Simulation summary

crystal  system  theory  remark  distance between the Al-Ni neighbours that the load stretches most (at the highest stress) [Å]  radius of the largest void, to the nearest nucleus (at the highest stress) [Å]  largest lateral slip between neighbouring atoms (at the highest stress) [Å]
Zr substituting for Al at the Σ9 (221)[1-10] symmetric tilt grain boundary in CsCl-type NiAl  one Zr atom per 0.25 nm² of boundary, pulled along its normal at 0 K with the lateral lattice held, 56-site bicrystal 4.0 Å across at its narrowest with boundaries 14 Å apart, strain counted from the clean bicrystal's length  r2SCAN  a lower structure of the boundary may exist; a rearranged structure's, as it gave way in part first, so it may depend much on the loading steps  4.38  2.4  0.8